{"formula": "TiGeSi", "sg": "Fdd2", "case": "spin-orbit: if heavy", "xc": "r²SCAN", "electrical resistivity of a square nanowire 8 nm wide at 300 K (r2SCAN, with any SOC correction) [micro-ohm cm]": 25.7}
{"formula": "Sc3SiSe2", "sg": "P-3m1", "case": "spin-orbit: if heavy", "xc": "r²SCAN", "electrical resistivity of a square nanowire 8 nm wide at 300 K (r2SCAN, with any SOC correction) [micro-ohm cm]": 54.3}
{"formula": "Cr4AlB4", "sg": "Immm", "case": "spin-orbit: if heavy", "xc": "r²SCAN", "electrical resistivity of a square nanowire 8 nm wide at 300 K (r2SCAN, with any SOC correction) [micro-ohm cm]": 26.1}
{"formula": "ScCu2Si2", "sg": "I4/mmm", "case": "spin-orbit: if heavy", "xc": "r²SCAN", "electrical resistivity of a square nanowire 8 nm wide at 300 K (r2SCAN, with any SOC correction) [micro-ohm cm]": 33.7}
{"formula": "Na4Pd2O", "sg": "I4/mmm", "case": "spin-orbit: if heavy", "xc": "r²SCAN", "electrical resistivity of a square nanowire 8 nm wide at 300 K (r2SCAN, with any SOC correction) [micro-ohm cm]": 20.4}
{"formula": "ScZrAl6", "sg": "Fm-3m", "case": "spin-orbit: if heavy", "xc": "r²SCAN", "electrical resistivity of a square nanowire 8 nm wide at 300 K (r2SCAN, with any SOC correction) [micro-ohm cm]": 32.3}
{"formula": "Zr3TiBe2B6", "sg": "P6/mmm", "case": "spin-orbit: if heavy", "xc": "r²SCAN", "electrical resistivity of a square nanowire 8 nm wide at 300 K (r2SCAN, with any SOC correction) [micro-ohm cm]": 26.6}
{"formula": "MgTiB4", "sg": "P6/mmm", "case": "spin-orbit: if heavy", "xc": "r²SCAN", "electrical resistivity of a square nanowire 8 nm wide at 300 K (r2SCAN, with any SOC correction) [micro-ohm cm]": 19.8}